Computed values

r²SCAN predicts that near-interface oxygen vacancy in a-Al2O3/a-SiO2 (0.9 Å into the amorphous SiO2 from interface 1, total charge 0, reaction: Si-Si + HF → Si-F + H-Si) (remark: one path at one site in one model; only H's modes are counted; not checked against measurements) has a zero-point correction to the forward barrier (with hydrogen) of -0.144 eV, a zero-point correction to the forward barrier (with deuterium) of -0.102 eV, a zero-point correction to the reverse barrier (with hydrogen) of -0.105 eV, a zero-point correction to the reverse barrier (with deuterium) of -0.074 eV, a zero-point correction to the reaction energy (with hydrogen) of -0.039 eV and a zero-point correction to the reaction energy (with deuterium) of -0.027 eV.
r²SCAN gives an O vacancy near the o-Hf0.5Zr0.5O2(100)/a-Al2O3 interface (5.1 Å into the amorphous Al2O3 from interface 1, total charge +1, reaction: H in the O vacancy → the vacancy + H on a nearby anion) (remark: one path at one site in one model; an end point may not be fully relaxed; only H's modes are counted; not checked against measurements) a zero-point correction to the forward barrier (with hydrogen) of -0.044 eV, a zero-point correction to the forward barrier (with deuterium) of -0.031 eV, a zero-point correction to the reverse barrier (with hydrogen) of -0.157 eV, a zero-point correction to the reverse barrier (with deuterium) of -0.111 eV, a zero-point correction to the reaction energy (with hydrogen) of 0.113 eV and a zero-point correction to the reaction energy (with deuterium) of 0.080 eV.
r²SCAN gives a missing O atom near the interface of noncrystalline SiO2 with the β-Ga2O3(-201) surface (0.9 Å into the β-Ga2O3 from interface 2, total charge +1, reaction: H in the O vacancy → the vacancy + H on a nearby anion) (remark: one path at one site in one model; the products have a lower arrangement; only H's modes are counted; not checked against measurements) a zero-point correction to the forward barrier (with hydrogen) of -0.062 eV, a zero-point correction to the forward barrier (with deuterium) of -0.044 eV, a zero-point correction to the reverse barrier (with hydrogen) of -0.180 eV, a zero-point correction to the reverse barrier (with deuterium) of -0.127 eV, a zero-point correction to the reaction energy (with hydrogen) of 0.118 eV and a zero-point correction to the reaction energy (with deuterium) of 0.084 eV.
r²SCAN predicts that near-interface nitrogen vacancy in a-Al2O3/a-Si3N4 (0.3 Å into the amorphous Si3N4 from interface 1, total charge +1, reaction: among the atoms of the N vacancy + H2, a step that breaks Si-Si, Al-O, Al-O and H-H and forms Si-H, Si-H, Al-O and Al-H) (remark: one path at one site in one model; a more direct path may be much lower; only H's modes are counted; not checked against measurements) has a zero-point correction to the forward barrier (with hydrogen) of -0.039 eV, a zero-point correction to the forward barrier (with deuterium) of -0.027 eV, a zero-point correction to the reverse barrier (with hydrogen) of -0.077 eV, a zero-point correction to the reverse barrier (with deuterium) of -0.055 eV, a zero-point correction to the reaction energy (with hydrogen) of 0.039 eV and a zero-point correction to the reaction energy (with deuterium) of 0.027 eV.
r²SCAN predicts that a Si dangling bond backed by two Si and one Ge near the SiO2/Si0.5Ge0.5(001) interface, with the Si0.5Ge0.5 strained to Si (0.8 Å into the Si0.5Ge0.5 from interface 2, total charge 0, reaction: Si• + HCl → Si-Cl + H) (remark: one path at one site in one model; a route with other bond changes is lower; the released atom ends up bonded, not free; more than one step, with one saddle converged; only H's modes are counted; not checked against measurements) has a zero-point correction to the forward barrier (with hydrogen) of -0.136 eV, a zero-point correction to the forward barrier (with deuterium) of -0.097 eV, a zero-point correction to the reverse barrier (with hydrogen) of -0.123 eV, a zero-point correction to the reverse barrier (with deuterium) of -0.087 eV, a zero-point correction to the reaction energy (with hydrogen) of -0.014 eV and a zero-point correction to the reaction energy (with deuterium) of -0.010 eV.
r²SCAN predicts that Ge dangling-bond defect of the Ge_2O≡Ge type near the interface of HfO2 on Ge(001) (0.4 Å into the Ge from interface 2, the lower (001) face of Ge against HfO2, total charge +1, reaction: Ge-H → bare Ge + H in a nearby bond) (remark: one path at one site in one model; a route with other bond changes is lower; more than one step, with one saddle converged; a carrier stays in the bands, so the reacting atoms have another charge; only H's modes are counted; not checked against measurements) has a zero-point correction to the forward barrier (with hydrogen) of -0.064 eV, a zero-point correction to the forward barrier (with deuterium) of -0.046 eV, a zero-point correction to the reverse barrier (with hydrogen) of -0.046 eV, a zero-point correction to the reverse barrier (with deuterium) of -0.032 eV, a zero-point correction to the reaction energy (with hydrogen) of -0.019 eV and a zero-point correction to the reaction energy (with deuterium) of -0.013 eV.
r²SCAN predicts that a Ge dangling bond (backed by two Ge and one Si) near the interface of SiO2 on relaxed Si0.25Ge0.75(001) (0.5 Å into the Si0.25Ge0.75 from interface 2, total charge 0, reaction: Ge-H → bare Ge + H in a nearby bond) (remark: one path at one site in one model; more than one step, with one saddle converged; only H's modes are counted; the same calculation in HSE06 missed its lab check) has a zero-point correction to the forward barrier (with hydrogen) of -0.062 eV, a zero-point correction to the forward barrier (with deuterium) of -0.044 eV, a zero-point correction to the reverse barrier (with hydrogen) of -0.050 eV, a zero-point correction to the reverse barrier (with deuterium) of -0.035 eV, a zero-point correction to the reaction energy (with hydrogen) of -0.012 eV and a zero-point correction to the reaction energy (with deuterium) of -0.009 eV.
r2SCAN+rVV10 gives V_O near the a-Al2O3/1L-MoS2 interface (2.1 Å into the amorphous Al2O3 from interface 1, total charge 0, reaction: the O vacancy + H2 → 2 H on its cations) (remark: one path at one site in one model; may include a change elsewhere in the stack; only H's modes are counted; not checked against measurements) a zero-point correction to the forward barrier (with hydrogen) of -0.074 eV, a zero-point correction to the forward barrier (with deuterium) of -0.052 eV, a zero-point correction to the reverse barrier (with hydrogen) of -0.071 eV, a zero-point correction to the reverse barrier (with deuterium) of -0.051 eV, a zero-point correction to the reaction energy (with hydrogen) of -0.002 eV and a zero-point correction to the reaction energy (with deuterium) of -0.001 eV.
rev-vdW-DF2 predicts that the decomposition of surface-bound Rh(CH2CHCH2)3 to surface-bound Rh(CH2CHCH2)2(CH2CHCH) and H on Rh(111) with 3.8 coadsorbed NH per nm² (1.57 nm² cell) has a zero-point correction to the forward barrier of -0.11 eV.
r²SCAN predicts that a Ge dangling bond (backed by two Ge and one O) near the interface of GeO2 on Ge(001) (0.9 Å into the Ge from interface 1, total charge -1, reaction: Ge-H → H in one of that atom's back bonds) (remark: one path at one site in one model; a carrier stays in the bands, so the reacting atoms have another charge; only H's modes are counted; not checked against measurements) has a zero-point correction to the forward barrier (with hydrogen) of -0.052 eV, a zero-point correction to the forward barrier (with deuterium) of -0.037 eV, a zero-point correction to the reverse barrier (with hydrogen) of -0.019 eV, a zero-point correction to the reverse barrier (with deuterium) of -0.013 eV, a zero-point correction to the reaction energy (with hydrogen) of -0.033 eV and a zero-point correction to the reaction energy (with deuterium) of -0.023 eV.